{"formula": "BaLaTe2", "sg": "R-3m", "case": "(10-10) facet, 8.0 Å film", "xc": "MGGAC", "electron work function [eV]": 3.04}
{"formula": "SrZn3Ga9", "sg": "P-1", "case": "neutral H interstitial defect, 26-atom cell", "xc": "r2SCAN", "DOS within ~0.4 eV of EF [states/eV per atom]": 0.303}